DFT results

bare β-Si3N4(0001), surface N atom (bonded to 2 Si, and to O of the adsorbate; 0.2 Å below the adsorbate-free surface's top heavy atom) beside reacted O3 (split into O (on Si) and O2 (on N and Si)), coverage 0.67 per nm² by r2SCAN on r2SCAN+rVV10 geometries (remark: the surface is metastable, as it has a lower form; other products may be lower) => net Bader charge of the nitrogen atom in the ground state -1.27 e